Simulation summary

Compound; Method; Zero-spin state above the triplet [eV]
NV⁻ in 3C-SiC with side Sn+Sn+Sn at (−1, −1, +2)% strain; r2SCAN with broken-symmetry determinants; 0.21